First-principles data

r²SCAN run on Sc4HfN5 (Immm, #71), (010) face, 6.7 Å film finished: electronic density of states near the Fermi level (within about 0.2 eV) = 0.170 states/eV per atom
GGA-PBEsol run on Pt5Al (C2/m, #12) finished: volume per atom = 14.8 Å³ per atom
r2SCAN+D3(BJ) run on Ca2CdO3 (Immm, #71), (001) face, 15.0 Å film finished: ionization energy = 3.48 eV
HSEsol run on NbNi2 (Fd-3m) finished: electronic density of states near the Fermi level (within about 0.4 eV) = 1.117 states/eV per atom
r²SCAN run on Ti2WNi (P4/mmm), neutral Ni-on-Ti antisite, 32-atom cell finished: largest displacement of a host atom = 0.133 Å
HSE12s run on Ba2Y2Bi2S (I4/mmm) finished: calculated band gap = 0.00 eV
PET-OMat-S (machine-learned potential) run on Ti2CoGe (Pmc21, #26) finished: E_form = -0.50 eV per atom
GGA-PBEsol run on ScPt2In, slab cut parallel to the (110) plane, about 7 Å thick, with Al for the outermost In finished: average distance from each atom to its closest neighbor = 2.715 Å, thickness d from the bottommost to the topmost atom = 4.892 Å, dNN between a substituted site and the rest of the film = 2.674 Å
HSE run on Ca2RhGeSn (C2/m), (010) surface, 6.6 Å film finished: WF = 3.59 eV
GGA-PBEsol run on V2PtNi8 (C2/m, #12), (001) face, 10.8 Å film finished: WF = 4.53 eV
r²SCAN run on ZrMnFeP2 (I-4m2, #119), point defect Ti(Zr), 1 in 5 finished: substitution energy E_sub = 0.99 eV
vdW-DF3-opt1 run on Sc4AgCu2Zn (R-3m, #166), neutral point defect Zn(Ag), 32-atom cell, from the pure elements (remark: doubtful: it includes the strain energy of another functional's geometry) finished: defect formation energy = -0.18 eV
HISS+SOC run on WRuCu2Al6 (Amm2, #38), (010) face, 8.5 Å film finished: electronic density of states near the Fermi level (within about 0.2 eV) = 0.266 states/eV per atom
r²SCAN run on KAlSe2 (C2/c) finished: median energy of optical excitations = 6.861 eV
GGA-PBEsol run on SnGe4Se3Te2 (Cm, #8) finished: cell parameter a = 7.053 Å, unit-cell edge length b = 4.072 Å, lattice constant c = 17.21 Å
r²SCAN run on Mg3Hf2TiN6, slab cut parallel to the (100) plane, about 13 Å thick (on the ordered crystal's own axes), with Mn for the outermost Mg finished: WF = 3.14 eV
GGA-PBEsol run on ZrTiC (C2/m, #12), (110) face, 12.2 Å film finished: E_surf = 2.74 J/m2
HSE run on CaPd12 (P6/mmm, #191), point defect Cd(Pd) (15-fold site), 8.33% Cd (remark: doubtful) finished: electronic density of states near the Fermi level (within about 0.4 eV) = 0.715 states/eV per atom
r²SCAN run on Fe3Ga (Pm-3n), Co substituting for Fe, 1 in 24 finished: substitution energy E_sub = -0.18 eV
MACE-MPA-0 (machine-learned potential) run on LaRuFeSi2 (I-4m2, #119), (100) face, 4.1 Å film finished: E_surf = 1.65 J/m2
MACE-MPA-0 (machine-learned potential) run on ordered Ge0.5Si5.5C (R3m, #160), point defect P(C) (site 1 of 2), 1 in 6 finished: substitution energy E_sub = -2.09 eV
r2SCAN+SOC run on Ti2TaMo2 (R-3m, #166), (0001) face, 9.2 Å film finished: electronic density of states near the Fermi level (within about 0.2 eV) = 1.256 states/eV per atom
GGA-PBEsol run on Sc3Cu2Ga9 (Immm), neutral Cu interstitial, 42-atom cell finished: electronic density of states near the Fermi level (within about 0.4 eV) = 0.330 states/eV per atom
r2SCAN+rVV10 run on VW8 (I4/mmm, #139), (100) face, 14.1 Å film finished: E_surf = 4.70 J/m2
r²SCAN run on Ni7PdPt8 (C2/m, #12), far pair finished: minimum distance between the two palladium atoms = 4.557 Å
N12 run on ThZn4 (I4/mmm, #139) finished: electronic density of states near the Fermi level (within about 0.4 eV) = 0.598 states/eV per atom
HSE run on Pt2SnSi2 (P63/mmc, #194), point defect Ga(Sn), 1 in 8 (remark: doubtful: it includes the strain energy of another functional's geometry) finished: substitution energy E_sub = -0.24 eV
GGA-PBEsol run on TbIr2Ge2 (P4/nmm), (100) surface, 6.3 Å film finished: calculated band gap = 0.00 eV
r²SCAN run on Sc2S2Te (Immm, #71), (010) face, 7.6 Å film finished: EA = 4.13 eV
LDA run on HfZrPt2Pd4 (P4/mmm) finished: electronic density of states near the Fermi level (within about 0.4 eV) = 0.468 states/eV per atom
HSE run on Cu3Au-type TiPt3, point defect Ta(Ti), 1 in 8 finished: substitution energy E_sub = 1.07 eV
HSE run on Ir5Rh4 (I4/mmm, #139), (001) face, 7.6 Å film finished: electronic density of states near the Fermi level (within about 0.2 eV) = 1.254 states/eV per atom